monoclinic ZrO2, (Cl_O + Nb_Zr) complex, charge -1, spin 1/2, on the O site with 3 Zr at a mean 2.09 Å, about C1 symmetry, nucleus: Zr with 7 O at 2.06 to 2.30 Å, 3.4 Å from the atom with the most spin | DFT-HSE06 (remark: not checked against measurements; the sign means little, as η is near 1) | quadrupole coupling eQVzz/h of ⁹¹Zr -23.0 MHz | field-gradient asymmetry η 0.99